1. amorphous Ga2O3, O atom (bonded to 3 Ga; 3.05 Å from the defect) at interstitial H (charge +1; as a hydroxyl; nearest metals Ga at 2.5 Å, Ga at 2.6 Å, Ga at 2.6 Å, Ga at 3.2 Å and Ga at 3.3 Å): HSE06 on r²SCAN geometries (remark: such values missed their lab check; a learned potential made the glass) quadrupole coupling C_Q of ¹⁷O 4.87 MHz
2. amorphous Al2O3 substrate (OH density 7.2/nm²) after the tetrakis(dimethylamino)molybdenum precursor chemisorbs on O-H* and loses one ligand as dimethylamine to leave O-Mo(NMe2)3*, reaction Mo(NMe2)3* + H2 → MoH(NMe2)2* + HNMe2, 1.11 nm² slab cell, gas phase at 10 Pa: transition-state theory on rev-vdW-DF2//r²SCAN+rVV10 (remark: not checked against measurements; one patch of a glass that a learned potential made; the path was followed in a higher electronic state; the precursor's own reaction is doubtful; the slab has a lower form) Arrhenius activation energy of desorption of the gaseous product (250 °C) 1.27 eV, log10 of the rate constant of desorption of the gaseous product in s⁻¹ (250 °C) 6.2
3. the reactant complex of the gas-phase abstraction In(CH3)3 + H → In(CH2)(CH3)2 + H2, doublet: PW6B95-D3(BJ)//ωB97X-D3(BJ) (remark: not checked against measurements) enthalpy at 298 K relative to the separated reactants -50.1 kJ/mol
4. F at the Ir(111)/β-Si3N4(0001) coincidence interface, one solute atom per 1.60 nm², with Si3N4 strained 3.2% and 3.2% to fit a 25:3 surface-cell match at 30° rotation: DFT (r2SCAN) (remark: this method missed its lab check; an idealized interface, with no sites tried inside the Si3N4; may not be fully relaxed; includes a transfer of charge that parted faces wouldn't have) Rice-Wang change in the work of separation per solute atom (negative if embrittling) (solute on the Si3N4 fracture surface) -2.22 eV, change in the work of separation per area (solute on the Si3N4 fracture surface) -0.22 J/m²
5. one Co atom on free-standing pristine hexagonal bilayer SiO2: RPBE on r²SCAN+rVV10 geometries (remark: not checked against measurements; this method shows no barrier at that structure) barrier to pass through the sheet from its deepest site -0.01 eV
6. a-InGaZnO (In:Ga:Zn = 1:3:2), O atom (bonded to 1 In, 2 Ga and 1 Zn at 1.86 to 2.20 Å), quenched, defect-free, sample ID 2: r²SCAN with semicore states (remark: such values missed their lab check; a learned potential made the glass) quadrupole coupling C_Q of ¹⁷O -3.25 MHz
7. the gas-phase ion-pair formation e⁻ + Co(CO)(NO)(SMe2) → Co(CO)(NO)⁻ + Me2S⁺ + e⁻: PBE0-D3(BJ)//ωB97X-D3(BJ) (remark: not checked against measurements) thermochemical threshold energy at 0 K 8.17 eV
8. hydroxylated (001) surface of anatase TiO2, bearing 4.7 terminal OH groups per square nanometre, reaction O-H* + (O)2Ti(OiPr)2* → (O)3Ti(OiPr)* + iPrOH (later ligand exchange; following O-H* + Ti(OiPr)4 → O-Ti(OiPr)3* + iPrOH and then O-H* + O-Ti(OiPr)3* → (O)2Ti(OiPr)2* + iPrOH; the grafted Ti is bonded to two O of the surface), A = 1.28 nm² per surface cell: r²SCAN+rVV10 (remark: may be largely strain) length of the new Ti-O bond in the product 1.94 Å